{"formula": "Ga4Al2P3Sb3", "sg": "P-4m2", "case": "neutral phosphorus-site vacancy (next to 2 Al and 2 Ga), 24-atom cell, μi = μi(pure element)", "xc": "GGA-PBE", "E_f [eV]": 2.71}
{"formula": "Cd3SeTe2", "sg": "I-4m2", "case": "(100)-oriented surface, d_slab = 9.0 Å", "xc": "HSE06 hybrid DFT", "theoretical E_gap [eV]": 2.14}
{"formula": "InGaPAs", "sg": "P3m1", "case": "Si substituting for Ga (next to 4 As), 1 in 9", "xc": "GGA-PBEsol", "remark": "doubtful", "substitutional energy [eV]": 1.17}
{"formula": "gamma-TiAl", "sg": "P4/mmm", "xc": "MEAM (force field)", "V/N [Å³/atom]": 16.5}
{"formula": "Au", "sg": "Fm-3m", "case": "substitutional indium dopant, with 6.25% indium", "xc": "GGA-PBEsol", "remark": "doubtful: the k-mesh, or the interpolation on it, may be too coarse", "N(E) within ~0.4 eV of EF [states/eV per atom]": 0.303}
{"formula": "KP2", "sg": "Fd-3m", "xc": "r2SCAN meta-GGA", "V/N [Å³/atom]": 20.1}
{"formula": "Pd", "sg": "Fm-3m", "case": "(001) surface, 7.8 Å film", "xc": "revPBE", "remark": "doubtful: it includes the strain energy of another functional's geometry", "specific surface energy [J/m^2]": 1.36, "experimental value": "Pd (fcc, Fm-3m): mean surface energy 2.1 J/m²"}
{"formula": "Zr3CN2", "sg": "P-3m1", "case": "(10-10)-oriented surface, d_slab = 5.6 Å", "xc": "SevenNet-0 (machine-learned potential)", "specific surface energy [J/m^2]": 2.23}
{"formula": "RuCuAl2", "sg": "Cmme", "xc": "GGA-PBEsol", "lowest optical phonon frequency at Γ (imaginary shown as negative) [cm⁻¹]": 117.8}
{"formula": "Zr2CS MAX phase", "case": "nitrogen-for-carbon substitution, site fraction 1/8", "xc": "DFT-LDA", "remark": "doubtful: it includes the strain energy of another functional's geometry", "substitutional energy [eV]": -2.08}
{"formula": "Rb2SnF6", "sg": "P-3m1", "case": "(10-10) surface, 5.4 Å film", "xc": "HSE06@PBE", "EA [eV]": 1.43}
{"formula": "GeSi15", "sg": "Amm2", "case": "neutral silicon-site vacancy (site 6 of 8), supercell of 32 atoms, under silicon-rich conditions", "xc": "r2SCAN meta-GGA", "E_f [eV]": 3.80}
{"formula": "NbW3Se8", "sg": "P-6m2", "case": "neutral antisite tungsten on the selenium sublattice (site 2 of 4), 36-atom cell, μi = μi(pure element)", "xc": "optB88-vdW", "remark": "doubtful: it includes the strain energy of another functional's geometry", "E_f [eV]": 5.27}
{"formula": "Ta2WMo", "sg": "C2/m", "xc": "GGA-PBEsol", "a [Å]": 5.599, "b-axis lattice constant [Å]": 8.949, "c [Å]": 2.798, "conventional-cell β [degrees]": 110.2}
{"formula": "PtNiAl2", "sg": "Pmn21", "case": "(100) surface, 4.1 Å film", "xc": "DFT-LDA", "work function φ [eV]": 4.73}
{"formula": "orthorhombic LaTaO4", "case": "neutral lanthanum-site vacancy, 24-atom cell, μi = μi(pure element)", "xc": "MACE-MPA-0+D3(BJ) (machine-learned potential)", "E_f [eV]": 12.27}
{"formula": "MnBi", "sg": "P63/mmc", "case": "(10-10)-oriented surface, d_slab = 11.2 Å", "xc": "GGA-PBE", "work function φ [eV]": 4.27}
{"formula": "TaVN", "sg": "P4/nmm", "case": "neutral antisite vanadium on the tantalum sublattice, 24-atom supercell", "xc": "r2SCAN meta-GGA", "N(E) within ~0.4 eV of EF [states/eV per atom]": 0.492}
{"formula": "RuCuAl4", "sg": "I422", "case": "(100)-oriented surface, d_slab = 9.0 Å", "xc": "SevenNet-0 (machine-learned potential)", "specific surface energy [J/m^2]": 1.33}
{"formula": "15R-SiC", "xc": "HSE06@PBE", "theoretical max. energy gap near EF [eV]": 2.891, "theoretical electronic gap between occupied and empty levels [eV]": 2.891, "experimental value": "band gap 3.02 eV (15R)"}
{"formula": "Mg2Pb", "case": "(110) film, about 10 Å thick, with Si for the outermost Pb", "xc": "r2SCAN meta-GGA", "valence band maximum below the vacuum level [eV]": 3.46}
{"formula": "Zr3Sn3N8", "sg": "R-3m", "case": "neutral zirconium-site vacancy (6-fold site), 28-atom supercell", "xc": "GGA-PBEsol", "net spin magnetic moment per cell [μB]": 3.981, "largest local magnetic moment (spin contribution) [μB]": 0.310}
{"formula": "InGaTeSe", "case": "two-dimensional crystal", "xc": "GGA-PBEsol", "average two-dimensional elastic modulus E2D [N/m]": 52.68, "ΔE_mix vs. isostructural 2D InGaSe2 and 2D InGaTe2 [meV atom⁻¹]": 9.556}
{"formula": "LiTi2O4", "sg": "I41/amd", "case": "neutral lithium-site vacancy, 28-atom cell, μi = μi(pure element)", "xc": "SevenNet-l3i5 (machine-learned potential)", "E_f [eV]": 2.31}
{"formula": "WGeSi", "sg": "I4mm", "xc": "GGA-PBEsol", "C13 [GPa]": 103.2, "C33 [GPa]": 458.5, "C44 [GPa]": 177.8}
{"formula": "RuNi", "sg": "C2/m", "case": "(100) surface, 16.7 Å film", "xc": "DFT-LDA", "N(E) within ~0.2 eV of EF [states/eV per atom]": 1.227}
{"formula": "cassiterite (SnO2)", "xc": "GGA-PBE", "a [Å]": 4.816, "c [Å]": 3.230, "mass density [g cm⁻³]": 6.680, "average nearest-neighbor distance ⟨dNN⟩ [Å]": 2.084, "minimum distance between any two atoms [Å]": 2.084, "experimental value": "a = 4.72, c = 3.16 Å (rutile type), density 7 g/cm³ (cassiterite, synthetic)"}
{"formula": "Si4GeC3", "sg": "P3m1", "xc": "GFN1-xTB (tight binding)", "V/N [Å³/atom]": 14.4}
{"formula": "HfNbCN", "sg": "R3m", "case": "chlorine-for-carbon substitution, site fraction 1/7", "xc": "AM05", "N(E) within ~0.4 eV of EF [states/eV per atom]": 0.378}
{"formula": "hexagonal diamond (C)", "case": "(10-11)-oriented surface, hydrogen-terminated film, 8.7 Å thick", "xc": "GGA-PBE", "theoretical direct gap Eg,dir [eV]": 2.454, "experimental value": "bulk C (diamond, Fd-3m): smallest direct gap 7.12 eV (onset of direct absorption, natural diamond, optical absorption)"}
{"formula": "ZrCuSn2", "sg": "P4/nmm", "xc": "GGA-PBEsol", "V/N [Å³/atom]": 19.5}
{"formula": "Al2PAs", "sg": "R3m", "xc": "vdW-DF-cx", "remark": "doubtful: it includes the strain energy of another functional's geometry", "formation energy from the elements [eV/atom]": -0.54}